DFT results

LaNi2Zn5, (010)-oriented film, about 7 Å thick (on the ordered crystal's own axes) | r2SCAN meta-GGA | E_vac − EF 3.90 eV
SrRuSi3 (I4mm), (100) surface, 6.3 Å film | DFT (PBEsol) | E_vac − EF 3.77 eV